According to HISS, a platinum dopant on a copper site in Pd₃CuGa₂ (P4/mmm, no. 123) (sublattice concentration 1/4) has an average DOS within approximately ±0.4 eV of the Fermi level of 0.248 states/eV per atom.
According to rMS-RPBEl, Cu₂HgSnSeTe₃ (Cm, no. 8) has an average DOS within approximately ±0.4 eV of the Fermi level of 0.138 states/eV per atom.
According to SCAN+rVV10, a neutral Pt vacancy in TiPtPd (Pnma) (24-atom cell) has an average DOS within approximately ±0.4 eV of the Fermi level of 0.625 states/eV per atom.
According to r2SCAN+SOC, a titanium dopant on a molybdenum site (site 1 of 8) in Ta₃WMo₈ (P1, no. 1) (sublattice concentration 1/16) has an average DOS within approximately ±0.4 eV of the Fermi level of 0.501 states/eV per atom.
At the AM05 level, a neutral lithium vacancy in LiLaGe₂ (Pnma, no. 62) (32-site supercell) shows an average DOS within approximately ±0.4 eV of the Fermi level of 0.292 states/eV per atom.
At the DFT (PBEsol) level, HfGeSe4 (I41/a) shows an average DOS within approximately ±0.4 eV of the Fermi level of 0.282 states/eV per atom.
At the HSE06 hybrid DFT level, an iron dopant on a cobalt site in La₅Co₂Sn (Fmmm, no. 69) (sublattice concentration 1/8) shows an average DOS within approximately ±0.4 eV of the Fermi level of 0.777 states/eV per atom.
According to DFT-LDA, HfRuRhIn (F4̄3m, no. 216) has an average DOS within approximately ±0.4 eV of the Fermi level of 0.205 states/eV per atom.
At the HSE06 hybrid DFT level, an indium dopant on an aluminum site in Zn₃Al (I4/mmm, no. 139) (sublattice concentration 1/8) shows an average DOS within approximately ±0.4 eV of the Fermi level of 0.289 states/eV per atom.
According to DFT (PBEsol), a gallium dopant on a zinc site in Co₃ZnC (R3̄m, no. 166) (sublattice concentration 1/7) has an average DOS within approximately ±0.4 eV of the Fermi level of 0.946 states/eV per atom, a spin polarization P close to the Fermi level of -24.16 %, a total magnetic moment per cell of 6.169 Bohr magnetons and a largest atomic spin magnetic moment of 0.340 Bohr magnetons.
According to DFT-LDA, a cadmium dopant on a gold site (4-fold site) in BaAu₂GaAl (Cmme, no. 67) (sublattice concentration 1/12) has an average DOS within approximately ±0.4 eV of the Fermi level of 0.552 states/eV per atom.
According to optPBE-vdW, Pd₂AgCuIn (R3m, no. 160) has an average DOS within approximately ±0.4 eV of the Fermi level of 0.510 states/eV per atom.
At the rMS-RPBEl level, Fe5Sn7 (I4mm) shows an average DOS within approximately ±0.4 eV of the Fermi level of 0.614 states/eV per atom, a spin polarization P close to the Fermi level of -18.55 % and a largest atomic spin magnetic moment of 2.447 Bohr magnetons.
According to r2SCAN meta-GGA, PtNiCu₂ (I4̄m2, no. 119) (remark: doubtful: a missing or small moment may come from starting with too little spin, or none) has an average DOS within approximately ±0.4 eV of the Fermi level of 1.123 states/eV per atom.
According to r2SCAN+rVV10, a neutral tantalum vacancy in Ba₃ScTa₂O₉ (P3̄m1, no. 164) (30-site supercell) has an average DOS within approximately ±0.4 eV of the Fermi level of 0.621 states/eV per atom.
At the r2SCAN+SOC level, LuPtAl (Pnma) shows an average DOS within approximately ±0.4 eV of the Fermi level of 0.431 states/eV per atom.
At the rev-vdW-DF2 level, HfTaSnSe6 (P3m1) shows an average DOS within approximately ±0.4 eV of the Fermi level of 0.274 states/eV per atom.
At the r2SCAN meta-GGA level, PdCu₃Au (Cm, no. 8) shows an average DOS within approximately ±0.4 eV of the Fermi level of 0.310 states/eV per atom.
According to r2SCAN meta-GGA, Co substituting for Ni in Mg3Ni4P4 (C2/m) (1 in 12) has an average DOS within approximately ±0.4 eV of the Fermi level of 0.403 states/eV per atom.
According to DFT-LDA, Pt₆CuIn (P4/mmm, no. 123) (remark: doubtful: the average over energy may be far from the value at the Fermi level itself, and can even change the other way) has an average DOS within approximately ±0.4 eV of the Fermi level of 0.843 states/eV per atom.
According to WC, a neutral calcium vacancy in Ca₂MgZnBi₄ (I4̄m2, no. 119) (32-site supercell) (remark: doubtful) has an average DOS within approximately ±0.4 eV of the Fermi level of 0.277 states/eV per atom.
At the HSEsol level, a bromine dopant on a tellurium site (site 2 of 2) in KZrTe₂ (R3m, no. 160) (sublattice concentration 1/14) (remark: doubtful: the cells may differ in a second way, such as a distortion that only some of them made, so their differences needn't come from the stated change) shows an average DOS within approximately ±0.4 eV of the Fermi level of 0.246 states/eV per atom.
According to DFT (PBEsol), a cadmium dopant on a palladium site in TiPdAu₆ (C2/m, no. 12) (sublattice concentration 1/4) has an average DOS within approximately ±0.4 eV of the Fermi level of 0.555 states/eV per atom.
According to HSE06 hybrid DFT, a neutral Ir vacancy in Sc4Ir2Pt (R-3m) (28-atom cell) has an average DOS within approximately ±0.4 eV of the Fermi level of 0.419 states/eV per atom.